Calculated properties

- Ba₃Au₂Zn₂P₄ (space group P3̄m1), Ga_Zn center, 1 in every 8 substituted: HSE06 hybrid DFT electronic DOS in a window of about ±0.4 eV centered on the Fermi energy 0.169 states/eV per atom
- Mo₂RuNi (space group P4/mmm): GGA-PBEsol electronic DOS in a window of about ±0.4 eV centered on the Fermi energy 0.692 states/eV per atom
- CaPt₂AlGe (space group P4/nmm): GGA-PBEsol electronic DOS in a window of about ±0.4 eV centered on the Fermi energy 0.516 states/eV per atom
- MnFeAl4 (space group P4/mmm), Ni substituting for Mn, 1 in 4: HSE06 hybrid DFT electronic DOS in a window of about ±0.4 eV centered on the Fermi energy 0.063 states/eV per atom, spin polarization P close to the Fermi level -20.38 %, net magnetic moment of the simulation cell (spin only) 2.981 μB, maximum local spin moment 2.280 μB
- Ti₇NbN₈ (space group R3̄m): HSE06 hybrid DFT electronic DOS in a window of about ±0.4 eV centered on the Fermi energy 0.331 states/eV per atom
- FeGe₂ (space group I4/mcm), In_Fe center, 1 in every 8 substituted: r2SCAN meta-GGA electronic DOS in a window of about ±0.4 eV centered on the Fermi energy 0.413 states/eV per atom, spin polarization P close to the Fermi level -2.33 %, net magnetic moment of the simulation cell (spin only) 12.07 μB, maximum local spin moment 2.415 μB
- W₄Ag (space group I4/m), Au_Ag center, 1 in every 5 substituted: SCAN electronic DOS in a window of about ±0.4 eV centered on the Fermi energy 0.717 states/eV per atom
- MoSi₇C₈ (space group P3m1), In_Si center (site 4 of 7), In doping level: 4.76%: GGA-PBEsol electronic DOS in a window of about ±0.4 eV centered on the Fermi energy 0.162 states/eV per atom
- BaScP₂O₈ (space group P3̄m1), V_O× center (3-fold site), supercell of 36 atoms: GGA-PBEsol electronic DOS in a window of about ±0.4 eV centered on the Fermi energy 0.510 states/eV per atom
- HfTa₂Nb₂C₅ (space group R3̄m), V_Hf× center, supercell of 40 atoms: r2SCAN+SOC electronic DOS in a window of about ±0.4 eV centered on the Fermi energy 0.300 states/eV per atom
- Sn₃Ge₄ (space group P1̄), Sb_Sn center (site 3 of 3), 1 in every 12 substituted: r2SCAN meta-GGA electronic DOS in a window of about ±0.4 eV centered on the Fermi energy 0.151 states/eV per atom
- CoO₂, Ru_Co center in a sheet, 1 in every 12 substituted: BEEF-vdW electronic DOS in a window of about ±0.4 eV centered on the Fermi energy 0.787 states/eV per atom, spin polarization P close to the Fermi level -48.85 %, net magnetic moment of the simulation cell (spin only) 11.18 μB, maximum local spin moment 1.316 μB
- MgYPd (space group P6̄2m), Cd_Mg center, 1 in every 9 substituted: HSEsol electronic DOS in a window of about ±0.4 eV centered on the Fermi energy 0.612 states/eV per atom
- Ca3Pd2Ag7 (space group R-3m), Co substituting for Pd, 25% Co: WC electronic DOS in a window of about ±0.4 eV centered on the Fermi energy 0.552 states/eV per atom, spin polarization P close to the Fermi level -25.64 %, net magnetic moment of the simulation cell (spin only) 1.52 μB, maximum local spin moment 1.643 μB
- Ta₄W₃Ir (space group Pmmm): optB86b-vdW electronic DOS in a window of about ±0.4 eV centered on the Fermi energy 0.529 states/eV per atom
- HfNiCuIn (space group P3̄m1), Hf_Cu× center, supercell of 32 atoms: r2SCAN meta-GGA electronic DOS in a window of about ±0.4 eV centered on the Fermi energy 0.512 states/eV per atom
- Li2IrI6 (space group P-31m): PBEsol+SOC electronic DOS in a window of about ±0.4 eV centered on the Fermi energy 0.568 states/eV per atom
- SrRh2Zn2 (space group Fmmm), Cd substituting for Zn (5-fold site), 1 in 12: HISS electronic DOS in a window of about ±0.4 eV centered on the Fermi energy 0.316 states/eV per atom
- Sr₂CaInN (space group P4/mmm), Ba_Sr center, 1 in every 12 substituted: optB88-vdW electronic DOS in a window of about ±0.4 eV centered on the Fermi energy 0.885 states/eV per atom
- Ta₂WSe₂Te₄ (space group P3m1), V_Ta× center (site 2 of 2), supercell of 36 atoms: r2SCAN+rVV10 (remark: doubtful: the cells may differ in a second way, such as a distortion that only some of them made, so their differences needn't come from the stated change) electronic DOS in a window of about ±0.4 eV centered on the Fermi energy 0.400 states/eV per atom
- Cr₈Co (space group I4/mmm), Cᵢ× center, supercell of 27 atoms: GGA-PBEsol electronic DOS in a window of about ±0.4 eV centered on the Fermi energy 1.038 states/eV per atom, spin polarization P close to the Fermi level 0.73 %, maximum local spin moment 1.019 μB
- 1T-PdTe₂, S_Te center, 1 in every 36 substituted: r2SCAN meta-GGA electronic DOS in a window of about ±0.4 eV centered on the Fermi energy 0.468 states/eV per atom
- Ti2TaRuAl4 (space group Pmm2), neutral Ti-on-Ta antisite, 32-atom cell: r2SCAN+SOC electronic DOS in a window of about ±0.4 eV centered on the Fermi energy 0.639 states/eV per atom
- Y2VIr3 (space group R-3m), neutral Y vacancy, 24-atom cell: r2SCAN meta-GGA electronic DOS in a window of about ±0.4 eV centered on the Fermi energy 0.614 states/eV per atom